When interstitial O at the (10 9̄ 1̄ 7)/(5 1̄1 6 7) asymmetric grain boundary (22°) of hcp Ru (site ranked 114 of 136 from the most stable by a learned potential, 0.84 solute atoms per nm²) is calculated with r2SCAN, the shortest O-Ru distance is 1.97 Å, the Bader charge of the O solute is -1.00 e and the Voronoi volume of the O solute is 10.0 Å³.